AgHgAlTe₃ [Cm] was studied in DFT (PBEsol) (remark: without LO-TO splitting), where its highest zone-center phonon frequency equals 318 cm⁻¹. La₂MnCoSi₆ [Amm2] ((001) biaxial strain, ε∥ = -2.25%, ε⊥ = 0) was studied in hybrid DFT (HSE06), where its calculated band gap equals 0.00 eV. Ti3HfC2N2 [Cmmm] was studied in DFT (r2SCAN), where its electron-phonon coupling constant λ equals 0.579 and its electrons' mean free path at 300 K equals 5.615 nm. Ta₂TiMoP₄ [P3m1] was studied in DFT-LDA, where its density of states within about 0.2 eV of the Fermi level equals 0.346 states/eV per atom. Within rVV10, Pb₃SnS₄ [Amm2] (ε_biax = +1.6% in the (001) plane) is found to have a volume of 27.2 Å³ per atom. Cu₂ZrP₂ [P3̄m1] (uniaxially strained by +3% along [0001]) was studied in DFT-LDA, where its density of states within about 0.2 eV of the Fermi level equals 0.156 states/eV per atom, its energy relative to the unstrained cell equals 8.242 meV/atom and its uniaxial stress, positive in tension equals 5.775 GPa. CsGeH₃ [R3m] was studied in DFT (PBEsol) (remark: doubtful), where its mean electron effective mass equals 0.92 electron masses. ZnO [P63mc] (+1% biaxial strain in the (11-20) plane) was studied in evGW0@r²SCAN, where its calculated smallest direct gap equals 2.544 eV. Measurements on unstrained ZnO (adamantine, P63mc) find a band gap of 3.3 eV (300 K).